- Mo, +2% axial strain in the [111] direction: PET-MAD-S 1.6 (machine-learned potential) energy relative to the unstrained cell 4.603 meV/atom, uniaxial stress, positive in tension 4.620 GPa
- graphite (C) in P6_3/mmc, +1.2% (0001) biaxial strain: LDA energy relative to the unstrained cell 9.731 meV/atom, mean in-plane stress, positive in tension 14.77 GPa
- Al, -1.5% (001) biaxial strain: EAM (force field) energy relative to the unstrained cell 2.576 meV/atom, mean in-plane stress, positive in tension -1.670 GPa
- InN, +1.2% (0001) biaxial strain: TPSS energy relative to the unstrained cell 2.822 meV/atom, mean in-plane stress, positive in tension 2.665 GPa